With r²SCAN, we obtain for the Pd-Cu-In compound Pd$_{5}$Cu$_{2}$In (P4/mmm, #123) a magnetic moment of 0.00 μB per atom.
With HSE, we obtain for ZnSeS2 (Ama2) a theoretical band gap of 1.77 eV.
Calculations on the strontium zinc antimonide SrZnSb$_{2}$ (Pnma, #62) with r2SCAN+rVV10 yield a width of the hyperbolic range of photon energy of 0.00 eV, a chroma C* of 14, a lightness L* of 67, a redness a* of 8, a yellowness b* of -12 and a share of sunlight that a flat surface absorbs of 54 %.
With r2SCAN+rVV10, we obtain for the rubidium aluminum silicide RbAlSi (P6$_{3}$/mmc, #194) a density of 2.59 g/cm³ and a cohesive energy of 3.21 eV/atom.